Calculations on Mg2PdH2 in I4/mmm with r²SCAN yield a volume of 11.8 A^3/atom.
Calculations on ordered K0.5Na0.5AlSe2 in C2 with r2SCAN+rVV10 yield a density ρ of 3.30 g/cm3, an energy relative to competing phases of 41 meV/atom and a cohesive energy E_c of 3.78 eV per atom.
With r2SCAN+rVV10, we obtain for Sn(NH2)2F2 in C2/m a density ρ of 3.79 g/cm3, an energy relative to competing phases of -38 meV/atom and a cohesive energy E_c of 3.80 eV per atom.
With r²SCAN, we obtain for AgCuBr2 in P-4m2 an E_form of -0.37 eV per atom.
Calculations on YRh3Si2 in Imma with r2SCAN+rVV10 yield a computed bandgap energy of 0.00 eV.
Calculations on CaTeBrF in P2_1/m with r2SCAN+rVV10 yield an E_form of -2.45 eV per atom.
Calculations on rhombohedral zinc thioindate in R3m with DD-r2SCANH with spin-orbit coupling yield a minimum direct energy gap less the fundamental gap with the dielectric-dependent hybrid DD-r²SCANH of 0.00 eV.
Calculations on NaCa4(BO3)3 in Ama2 with r²SCAN yield an ε_∞ of 2.96, a minimum optical vibrational frequency of 47 1/cm, an ω_max(Γ) with LO–TO splitting of 1378 1/cm and a reciprocal effective permittivity for polarons (1/ε∞ − 1/ε0) of 0.271.
Calculations on In5Se5Br3 in P3m1 with HSE yield a computed bandgap energy of 1.93 eV.
With r²SCAN, we obtain for CaAu2 in Fd-3m a total magnetic moment per atom of 0.00 Bohr magnetons per atom.
Calculations on K4S3Cl2 in Pmc21 with DD-r2SCANH yield a minimum direct energy gap less the fundamental gap with the dielectric-dependent hybrid DD-r²SCANH of 0.06 eV.
With r²SCAN, we obtain for RhBe2 in Fd-3m a computed bandgap energy of 0.00 eV. When RhBe2 (phase not stated) is measured, the band gap is 0 eV (a metal, no gap).
Calculations on SrPd in Pm-3m with r²SCAN yield a volume of 25.4 A^3/atom.
With r²SCAN, we obtain for LiAlTe2 in Pna21 a density ρ of 3.95 g/cm3, an energy relative to competing phases of -54 meV/atom and a cohesive energy E_c of 3.28 eV per atom.
Calculations on Sc2WO6 in Pbcn with DD-r2SCANH with spin-orbit coupling yield a computed bandgap energy of 4.92 eV.
With r2SCAN+rVV10, we obtain for PdSiSe in Pca2_1 a volume of 17.7 A^3/atom.